DFT results

Formula & Symmetry & Theory & r2SCAN-calculated ε$_{inf}$ \\
\hline
ZnGeWO$_{6}$ & P312 & r²SCAN & 4.95 \\
HgInGaSe2S2 & C2 & r²SCAN & 6.88 \\
MgZrS2 & P63/mmc & r²SCAN & 12.79 \\
Sm2MgSiO6 & P21/c & r²SCAN & 4.05 \\
MgGe$_{3}$Se$_{6}$ & R3 & r²SCAN & 10.24 \\
tetragonal SrC$_{2}$ & - & r²SCAN & 3.36 \\
Li$_{2}$MgBr$_{4}$ & I4/mmm & r²SCAN & 3.29 \\
HgGa$_{2}$SnP$_{4}$ & I$\bar{4}$ & r²SCAN & 11.34 \\